DFT results

formula, case, method, remark, "log10 of the net rate per site in s⁻¹ at 150 °C, ignoring competing reactions", "log10 of the net rate per site in s⁻¹ at 250 °C, ignoring competing reactions", "log10 of the net rate per site in s⁻¹ at 350 °C, ignoring competing reactions"
amorphous SiO2 surface bearing 4.1 OH groups per nm², "reaction O-H* + Ru(dmbd)(CO)3 → O-Ru(CO)3(dmbd·H)* (Ru(dmbd)(CO)3 = tricarbonyl(2,3-dimethylbutadiene)ruthenium) at a full inhibitor layer of acetic acid (bound by AcOH + OH* → C2H3O2* + H2O; 3.4 per nm²), less one molecule per cell,, 1.45 nm² supercell, gas pressure 10 Pa", transition-state theory on HSE06-D3(BJ)//r2SCAN+rVV10, "not checked against measurements; one patch of a glass that a learned potential made; the product can fall back, so it assumes a further step that takes 1 s; the slab has a lower form; with estimated vibrations", -11.0, -11.7, -12.2